Computed values

Task: estimate the Boltzmann equation in PET-MAD, on a structure that the potential relaxed and DFT didn't result for Ba6TiO8 [I4/mmm] (temperature: 300).
Answer: mean width of the phonons, as a share of their frequency, at 300 K by the Boltzmann equation in a learned potential 9.51 %

Q: What does HSE06 give for As<sub>2</sub>Cd<sub>4</sub>GaInS<sub>4</sub> [Cm]?
A: The theoretical least direct gap is 1.18 eV and the theoretical band gap with spin-orbit coupling is 1.15 eV.

Task: estimate the phonons alone in PBEsol, with the spins held in order, at 300 K result for Mn7CoBi4Sb4 [C2/m] (remark: relaxed again to a volume 11% smaller than its try's).
Answer: phonon-limited resistivity at 300 K 37.02 μΩ cm and phonon-limited mean free path of electrons at 300 K 6.3 nm

Task: estimate the Monte Carlo on r²SCAN's valleys result for CaMgTe<sub>2</sub> [R-3m] (bands: r2scan, direction: fastest, kelvin: 300, field: 100, length: 50).
Answer: maximum drift velocity of electrons 1.09 10⁷ cm/s, field at which electrons reach 90% of their maximum velocity 100 kV/cm, drift velocity of electrons at 100 kV/cm 0.98 10⁷ cm/s, mean energy of electrons at 100 kV/cm 0.099 eV, mean velocity of electrons over their first 50 nm at 100 kV/cm 0.96 10⁷ cm/s and electron mobility along the field by Monte Carlo 150 cm²/(V s)

Q: What does r²SCAN give for N<sub>2</sub>Tb<sub>3</sub>Y [P6<sub>3</sub>/mmc] (remark: 4f moments left out)?
A: The net magnetic moment is 0.00 μB/atom.

Task: estimate the r²SCAN+U result for NaNbO<sub>6</sub>Sb<sub>2</sub> [Pa-3].
Answer: bulk modulus 66 GPa

Q: What does r²SCAN give for S<sub>2</sub>TeZn<sub>3</sub> [Cc]?
A: The bulk modulus is 66 GPa.

Task: estimate the r²SCAN result for Os<sub>15</sub>PdSi<sub>16</sub> [R3].
Answer: mean linear thermal expansion at 300 K in the full quasi-harmonic approximation by r2SCAN 4.5 10⁻⁶/K and share of the positive part of the expansion at 300 K that modes with a negative Grüneisen parameter cancel, by r2SCAN 0.00 %

Task: estimate the r²SCAN result for B<sub>2</sub>C<sub>2</sub>W [P-6m2].
Answer: bulk modulus 331 GPa

Task: estimate the HSE06 result for RbLuF4 [Pnma].
Answer: theoretical band gap 8.75 eV

Q: What does fully quasi-harmonic phonons in HSE06 (with r²SCAN's k-mesh correction) give for B<sub>3</sub>BeC<sub>2</sub>Tm<sub>2</sub> [Pmc2<sub>1</sub>]?
A: The mean linear thermal expansion at 300 K in the full quasi-harmonic approximation by HSE06 is 6.6 10⁻⁶/K.

Q: What does phonons alone in r²SCAN, at 300 K give for LiMgPt [Cmcm]?
A: The mean free path of electrons at 300 K in r2SCAN is 13.9 nm.